Computed values

| crystal | case | theory | remark | result |
|---|---|---|---|---|
| aqueous cleavage of the Si-O bond of Si(OH)3-OB(OH)3⁻ (a cluster model of borosilicate glass) by water | 3 further explicit waters, in pure water, associative path | r²SCAN-D4/SMD//B3LYP-D4 | this method missed its lab check; in ωB97M-V/SMD it lies below a neighboring minimum, so is no barrier from that side | Gibbs free energy difference ΔG at 25 °C of transition state 1 (Si-O formation accompanied by H transfer) with respect to the sum of the isolated reactants 53.8 kJ/mol |
| H2PO4⁻-assisted Si–O hydrolysis step in the aqueous etching of SiO2 (modeled by the SiF3-OSi(OH)3 cluster) | 3 further explicit waters, etchant at 1 mol/L, associative path | ωB97M-V/SMD//B3LYP-D4 | this method missed its lab check; the vibrations don't confirm a saddle | Gibbs free energy change at 25 °C from the separated reactants to transition state 1 (Si-O bond-forming step) 8.6 kJ/mol |
| H3O⁺-promoted acid hydrolysis of the Si-Br bond of the halogen-etched Si model cluster SiH(SiH3)2-Br in water | 3 further explicit waters, etchant at 1 mol/L, associative path | r²SCAN-D4/SMD//B3LYP-D4 | this method missed its lab check; no saddle was found, so a constrained structure stands in for it; probably too high, as the hydronium must stay beside the bond | Gibbs free energy change at 25 °C from the separated reactants to transition state 1 (Si-O bond-forming step) 55.9 kJ/mol |
| aqueous-phase scission of the germanium–silicon bond in GeH(GeH3)2-SiH3 (a molecular model for SiGe) by the OH⁻ ion | 3 further explicit waters, etchant at 1 mol/L, direct path with no adduct | PBE0-D3(BJ)/SMD//B3LYP-D4 | this method missed its lab check; no saddle was found, so a constrained structure stands in for it | free energy of TS1 (forming Ge-O, breaking Ge-Si) relative to isolated reactants at 25 °C 125.5 kJ/mol |